LAK predicts that Cd3F2BrCl3 (space group Fmm2) (remark: doubtful: it includes the strain energy of another functional's geometry) has an energy of mixing from Cd3F2Br4 and Cd3F2Cl4 in the I4/mmm structure of -0.159 meV/atom.